First-principles data

DD-PBE0 on HSE06 geometries predicts that oxygen-site carbon in cubic indium(III) oxide (charge +3, spin 1/2, about C1 symmetry, nucleus: In with 5 O at 2.09 to 2.18 Å, 4.19 Å from the atom with the most spin) (remark: this charge is never the stable one; the isotropic part lacks core polarization) has a Fermi contact hyperfine parameter a of ¹¹⁵In of 57.7 MHz and an anisotropic ¹¹⁵In hyperfine interaction constant b (A∥ = a + 2b) of 2.04 MHz. HSE06 predicts that a nitrogen–oxygen defect pair (N_P–O_P) in InP (indium phosphide) (charge 0, spin 1/2, about Cs symmetry, nucleus: In with 1 N at 2.23 Å and 3 P at 2.58 to 2.59 Å, 3.72 Å from the atom with the most spin) (remark: the isotropic part lacks core polarization) has a Fermi contact hyperfine parameter a of ¹¹⁵In of 173 MHz and an anisotropic ¹¹⁵In hyperfine interaction constant b (A∥ = a + 2b) of 8.35 MHz.